| formula | symmetry | system | functional | remark | result | measured |
|---|---|---|---|---|---|---|
| Sc$_{2}$Zr$_{2}$Se$_{5}$S | Pm | - | SevenNet-0 (machine-learned potential) | - | formation energy from the elements -1.51 eV atom⁻¹ | - |
| LaRhPdSbAs | - | (100) film, about 9 Å thick (on the ordered crystal's own axes), with Cu for the outermost Rh | hybrid DFT (HSE06) | - | calculated bandgap 0.00 eV | - |
| TaNb$_{3}$Pt$_{12}$ | Fmm2 | - | PET-OMat-S (machine-learned potential) | - | transverse sound velocity v$_{t}$ of the polycrystalline aggregate 2.292 km s⁻¹; Debye temperature Θ$_{D}$ from the average sound velocity 304.1 K | - |
| Be2Hf | P6/mmm | neutral Be vacancy, 36-atom cell | GAM | - | density of states within about 0.4 eV of the Fermi energy 0.523 states/eV per atom | - |
| Mg$_{3}$Cd$_{3}$STe$_{5}$ | P3m1 | - | BEEF-vdW | - | calculated width of the largest electronic gap close to E$_{F}$ 0.712 eV; calculated energy of the lowest unoccupied state relative to the highest occupied state 0.712 eV | - |
| Cd5Zn2S6Se | R3m | neutral Zn vacancy (next to 1 S and 3 Se), 42-atom cell | r²SCAN+rVV10 | doubtful: the moment doesn't fit the electron count, so bands are partly filled on this k-mesh | total magnetic moment per cell 1.008 Bohr magnetons; maximum spin magnetic moment on a single atom 0.148 Bohr magnetons | - |
| Ta$_{2}$PdAl$_{3}$ | P6$_{3}$/mmc | (10$\bar{1}$0)-oriented surface, 4.5 Å thin film | HISS | - | calculated bandgap 0.00 eV | - |
| ZrTiN$_{2}$ | P4mm | C$_{N}$ (site 1 of 8), 12.5% C-doped | hybrid DFT (HSE06) | - | density of states within about 0.4 eV of the Fermi energy 0.319 states/eV per atom | - |
| Hf4AlGeB2 | Amm2 | - | optPBE-vdW | - | density of states within about 0.4 eV of the Fermi energy 0.568 states/eV per atom | - |
| Li2PtF6 | P42/mnm | neutral H interstitial, 36-atom cell | DD-PBE0 | - | calculated width of the largest electronic gap close to E$_{F}$ 3.235 eV; calculated energy of the lowest unoccupied state relative to the highest occupied state 0.000 eV; total magnetic moment per cell 1 Bohr magnetons; maximum spin magnetic moment on a single atom 0.345 Bohr magnetons | - |
| Sb2STe2 | - | Bi substituting for Te (site 1 of 4) in a sheet, 1 in 8 | LAK | - | calculated width of the largest electronic gap close to E$_{F}$ 0.792 eV; calculated energy of the lowest unoccupied state relative to the highest occupied state 0.000 eV | - |
| Al$_{2}$TeSe$_{4}$ | I4/m | neutral Te$_{Se}$, 28-atom supercell, referenced to the pure elements | PBEsol+D3(BJ) | doubtful: it includes the strain energy of another functional's geometry | E$_{form}$ 0.48 eV | - |
| Ba3Pd3Cu | C2/m | (001) surface, 14.9 Å film | r²SCAN+SOC | - | work function φ 2.45 eV | - |
| zinc-blende GaN | - | Co$_{Ga}$, 1 of 16 replaced | DFT-PBEsol | - | total magnetic moment per cell 4 Bohr magnetons; maximum spin magnetic moment on a single atom 2.550 Bohr magnetons | - |
| ScNbSi | P4/nmm | (100)-oriented surface, 9.6 Å thin film | hybrid DFT (HSE06) | - | density of states within about 0.2 eV of the Fermi energy 0.612 states/eV per atom | - |
| Cu$_{2}$Al$_{5}$ | R$\bar{3}$m | neutral Va$_{Al}$ (next to 9 Al and 3 Cu), 49-atom supercell | r²SCAN+rVV10 | - | density of states within about 0.4 eV of the Fermi energy 0.329 states/eV per atom | - |
| Co$_{3}$Si | I4/mmm | (100)-oriented surface, 3.5 Å thin film | DFT (r2SCAN) | - | density of states within about 0.2 eV of the Fermi energy 0.468 states/eV per atom; DOS spin polarization near E$_{F}$ -28.44 %; maximum spin magnetic moment on a single atom 1.805 Bohr magnetons | - |
| Ba5Bi2OSe | P4/mmm | Br substituting for Se, 1 in 4 | hybrid DFT (HSE06) | - | calculated width of the largest electronic gap close to E$_{F}$ 0.955 eV; calculated energy of the lowest unoccupied state relative to the highest occupied state 0.000 eV | - |
| SrRuOsO6 | P312 | N substituting for O, 2.78% N | DFT (r2SCAN) | doubtful | total magnetic moment per cell 1 Bohr magnetons; maximum spin magnetic moment on a single atom 1.458 Bohr magnetons | - |
| SiO2 | P1 | H substituting for O (site 3 of 8), 1 in 32 | DFT-PBEsol | - | ΔE$_{sub}$ 6.46 eV | - |
| NaLiTe | P$\bar{6}$2m | - | N12 | - | calculated width of the largest electronic gap close to E$_{F}$ 1.980 eV; calculated energy of the lowest unoccupied state relative to the highest occupied state 1.980 eV | - |
| YLu$_{2}$Ni$_{3}$In$_{3}$ | Amm2 | - | optPBE-vdW | doubtful: it includes the strain energy of another functional's geometry | formation energy from the elements -0.50 eV atom⁻¹ | - |
| TlHBr$_{2}$ | I4/mcm | (100)-oriented surface, 3.7 Å thin film | hybrid DFT (HSE06) | - | height difference between the highest and lowest nuclei in the film 1.912 Å; minimum interatomic distance 1.703 Å | - |
| SrRhPF | P4/nmm | S$_{P}$, 1 of 8 replaced | PBEsol+DMFT | - | maximum long-time d-shell magnetic moment in the paramagnetic phase 0.080 Bohr magnetons; largest instantaneous d-shell magnetic moment 1.160 Bohr magnetons | - |
| CdIn2GeN4 | I-42m | neutral Ge vacancy, 32-atom cell | DFT (r2SCAN) | - | avg. 1NN radial relaxation around the defect (+ outward, − inward) 0.334 Å; largest atomic shift in the host crystal 0.334 Å | - |
| Hg3ZnSe2Te2 | R3m | (11-20) surface, 6.6 Å film | GAM | doubtful: it includes the strain energy of another functional's geometry | γ$_{surf}$ 0.09 J/m² | - |
| TiNb$_{3}$Al$_{12}$ | Im$\bar{3}$m | - | SCAN | doubtful: it includes the strain energy of another functional's geometry | enthalpy of mixing ΔH$_{mix}$ from the Pm$\bar{3}$m end members TiAl$_{3}$ and NbAl$_{3}$ -0.846 meV/atom | - |
| PbO2 | Pnnm | (100) surface, 12.5 Å film | DFT (r2SCAN) | - | calculated bandgap 0.40 eV | bulk PbO2 (β, P42/mnm): optical gap = 1.7 eV |
| LiFeSiO$_{4}$ | Pc | Na$_{Li}$, 1 of 4 replaced | RS-DDH | - | calculated width of the largest electronic gap close to E$_{F}$ 5.351 eV; calculated energy of the lowest unoccupied state relative to the highest occupied state 5.351 eV; total magnetic moment per cell 20 Bohr magnetons; maximum spin magnetic moment on a single atom 4.027 Bohr magnetons | - |
| Ca$_{2}$Pd$_{3}$ | - | film, in (110) orientation,, thickness of about 9 Å, with substitution of the outermost Ca by Sr | DFT (r2SCAN) | - | density of states within about 0.2 eV of the Fermi energy 0.389 states/eV per atom | - |
| Ga$_{2}$AlP$_{3}$ | Cc | (010)-oriented surface, 17.3 Å thin film | hybrid DFT (HSE06) | - | calculated smallest valence-to-conduction band gap at the same k-point 2.429 eV | - |
| Cd$_{3}$SeTe$_{2}$ | Cm | As$_{Te}$ (site 3 of 4), 1 of 12 replaced | r²SCAN-L | doubtful: it includes the strain energy of another functional's geometry | ΔE$_{sub}$ 1.58 eV | - |